{"formula": "Co5Ni", "sg": "P2/m", "case": "ε_biax = +1.5% in the (001) plane", "xc": "EAM (force field)", "strain-induced change in total energy [meV/atom]": 5.732, "direction-averaged in-plane stress σip (positive for tension) [GPa]": 5.294}
{"formula": "HfSnO4", "sg": "P21/c", "case": "uniaxially strained by +3% along [001], zero transverse strain", "xc": "DFT-PBEsol", "strain-induced change in total energy [meV/atom]": 9.781, "uniaxial stress σ (positive in tension) [GPa]": 8.712}
{"formula": "Cs2Rb2Cl3Br", "sg": "P4mm", "case": "(100) biaxial strain, ε∥ = +1.6%, ε⊥ = 0", "xc": "PBE+D4", "strain-induced change in total energy [meV/atom]": 2.090, "direction-averaged in-plane stress σip (positive for tension) [GPa]": 0.558}
{"formula": "Ti2Pt2SiGe", "sg": "P-4m2", "case": "-1.2% uniaxial strain along [100]", "xc": "PET-OMAD-S (machine-learned potential)", "strain-induced change in total energy [meV/atom]": 1.332, "uniaxial stress σ (positive in tension) [GPa]": -2.114}
{"formula": "HfTi4Se10", "sg": "P-3m1", "case": "ε_biax = -0.8% in the (0001) plane", "xc": "PBE+D3(BJ)", "strain-induced change in total energy [meV/atom]": 1.515, "direction-averaged in-plane stress σip (positive for tension) [GPa]": -1.095}
{"formula": "α-disodium disulfide", "case": "ε_biax = -1% in the (0001) plane", "xc": "PET-OMAD-S+D3(BJ) (machine-learned potential)", "strain-induced change in total energy [meV/atom]": 1.010, "direction-averaged in-plane stress σip (positive for tension) [GPa]": -0.786}
{"formula": "yttrium orthoscandate", "sg": "P63/mmc", "case": "ε_biax = +2.4% in the (10-10) plane", "xc": "DFT-PBE", "strain-induced change in total energy [meV/atom]": 10.68, "direction-averaged in-plane stress σip (positive for tension) [GPa]": 5.210}
{"formula": "In2GeSiO7", "sg": "Cm", "case": "(010) biaxial strain, ε∥ = +2%, ε⊥ = 0", "xc": "DFT-PBEsol", "strain-induced change in total energy [meV/atom]": 9.296, "direction-averaged in-plane stress σip (positive for tension) [GPa]": 5.880}
{"formula": "Co5AgCu2", "sg": "Pm", "case": "(100) biaxial strain, ε∥ = +1.6%, ε⊥ = 0", "xc": "EAM (force field)", "strain-induced change in total energy [meV/atom]": 6.088, "direction-averaged in-plane stress σip (positive for tension) [GPa]": 4.848}
{"formula": "2H-aluminium nitride", "case": "ε_biax = -0.8% in the (0001) plane", "xc": "MEAM (force field)", "strain-induced change in total energy [meV/atom]": 1.533, "direction-averaged in-plane stress σip (positive for tension) [GPa]": -2.971}
{"formula": "B1 rubidium fluoride", "case": "ε_biax = -1% in the (110) plane", "xc": "PET-MAD-S 1.6 (machine-learned potential)", "strain-induced change in total energy [meV/atom]": 0.818, "direction-averaged in-plane stress σip (positive for tension) [GPa]": -0.561}
{"formula": "gamma-Si3N4", "sg": "Fd-3m", "case": "+1.5% biaxial strain in the (001) plane, other dimensions held", "xc": "r²SCAN+D3(BJ)", "strain-induced change in total energy [meV/atom]": 8.436, "direction-averaged in-plane stress σip (positive for tension) [GPa]": 10.87}
{"formula": "zinc-blende aluminum monophosphide", "sg": "F-43m", "case": "shear strain of +1.5% between the [110] and [001] directions", "xc": "PBE+D3", "remark": "doubtful: it includes the strain energy of another functional's geometry", "strain-induced change in total energy [meV/atom]": 0.913}
{"formula": "CeAgCuGe2", "sg": "I-4m2", "case": "-1% biaxial strain in the (001) plane", "xc": "PET-OMat-S (machine-learned potential)", "strain-induced change in total energy [meV/atom]": 1.418, "direction-averaged in-plane stress σip (positive for tension) [GPa]": -1.190}
{"formula": "ZrPtSi", "sg": "Pnma", "case": "(001) biaxial strain, ε∥ = +2.25%, ε⊥ = 0", "xc": "DFT-PBEsol", "strain-induced change in total energy [meV/atom]": 21.52, "direction-averaged in-plane stress σip (positive for tension) [GPa]": 9.053}
{"formula": "ScInSi2O7", "sg": "C2", "case": "+2% biaxial strain in the (010) plane", "xc": "SevenNet-l3i5 (machine-learned potential)", "strain-induced change in total energy [meV/atom]": 7.169, "direction-averaged in-plane stress σip (positive for tension) [GPa]": 4.685}